Computed values

harmonic transition-state theory on RPBE//rev-vdW-DF2 run on the reaction MoO2Br2* → MoO2Br* + Br* on Mo(110) precovered with 7.1 NH per nm², 1.12 nm² cell (remark: the layer rearranges into a higher form than its reference, and a lower one may exist; the layer has a lower arrangement that the search missed; the search may have missed a lower arrangement of the layer; may be too fast, as any rise to the separated fragments isn't counted) finished: log10 k_f(200 °C) in s⁻¹ = 2.6, log10 k_f(300 °C) in s⁻¹ = 4.3, log10 k_f(400 °C) in s⁻¹ = 5.5
harmonic transition-state theory on RPBE//rev-vdW-DF2 run on surface reaction Ru(CH₃)Cl(CO)₃_ads → RuCl(CO)₃_ads + CH₃_ads over Ru(0001) (remark: no saddle, as the path falls straight to the products) finished: log10 k_f(200 °C) in s⁻¹ = 10.3, log10 k_f(300 °C) in s⁻¹ = 10.6, log10 k_f(400 °C) in s⁻¹ = 10.9, log10 of the backward rate constant in site⁻¹ s⁻¹ at 300 °C and unit coverages = 5.4